| crystal | case | method | mean S–Hf anchoring bond length, pre-kick [Å] | atoms-in-molecules (AIM) charge on the kicked S before the impulse [e] | average QTAIM charge of the Hf atoms directly bonded to it before the impulse [e] |
|---|---|---|---|---|---|
| rearranged form of bare monoclinic HfO2(001), then modified (O replaced by S: 11.4 per nm²) | recoil ejection of S from the surface, kick along the outward normal to the S atom, which has 6 S-Hf bonds to the surface and lies 1.84 Å below the highest atom, 1.06 nm² cell at 0 K | r2SCAN | 2.89 | -1.16 | 2.40 |